Q: What does r2SCAN give for ScRuSb2 [P4/nmm]?
A: The heat of formation is -0.57 eV atom⁻¹.

Task: estimate the r2SCAN result for AcGeF7 [P21/m].
Answer: heat of formation -3.52 eV atom⁻¹

Task: estimate the r2SCAN+rVV10 result for Fr2KScI6 [Fm-3m].
Answer: heat of formation -1.61 eV atom⁻¹

Q: What does r2SCAN+rVV10 give for K2AgCl3F [Immm]?
A: The heat of formation is -1.76 eV atom⁻¹.